Simulation summary

Formula & Case & Theory & Remark & Result \\
\hline
amorphous SiO2 with 4.1 OH/nm² & reaction C2H5O* + H2O → EtOH + OH* at a full inhibitor layer of ethanol (bound by EtOH + OH* → C2H5O* + H2O; 3.4 per nm²), 1.45 nm² supercell & r2SCAN+rVV10 & one patch of a glass that a learned potential made; the slab has a lower form & dTS(H–O) of the bond formed in the reaction 1.12 Å; dTS(O–Si) of the bond formed in the reaction 1.84 Å; dTS(O–H) of the bond cleaved in the reaction 1.32 Å; dTS(O–Si) of the bond cleaved in the reaction 1.79 Å; lower bound on ν_imag of the transition state 802 cm⁻¹; zero-point energy correction to the transition-state energy relative to the separated reactants 0.01 eV \\
amorphous InGaZnO4 with 6.9 OH groups/nm² & Cl atom (bonded to Ga of the surface) of reacted SiHCl3 (split into Cl2HSi (on O) and Cl (on Ga)), coverage 0.86 × 10¹⁴ cm⁻² & HSE06 ΔSCF on r2SCAN+rVV10 geometries & not checked against measurements; one small patch, and a learned potential made the glass; the surface is metastable, as it has a lower form; other products may be lower & ΔBE(Cl 2p3/2) vs. Cl bonded to Si in SiHCl3(g) -3.04 eV \\
bare Ru(0001) surface & bis(ethylcyclopentadienyl)ruthenium adsorbed on a full inhibitor layer of benzenethiol (bound by PhSH → C6H5* + S* + ½ H2; 1.9 per nm²), less one molecule per cell,, 1.57 nm² supercell & transition-state theory on rev-vdW-DF2//r2SCAN+rVV10 & not checked against measurements; the inhibitors move aside, over an unknown barrier; with estimated vibrations & molecular desorption activation energy from the local Arrhenius slope at 250 °C 1.58 eV; log10 of the molecular desorption rate constant in s⁻¹ at 150 °C -0.3; log10 of the molecular desorption rate constant in s⁻¹ at 250 °C 3.3; log10 of the molecular desorption rate constant in s⁻¹ at 350 °C 5.7 \\
monoclinic hafnia & oxygen-site sulfur (S(O)), Wyckoff position 4e, coordinated by 3 Hf and 1 O at an average distance of 2.19 Å & r2SCAN with HSE06 band edges & a further charge may be stable & most positive stable charge state 6 e \\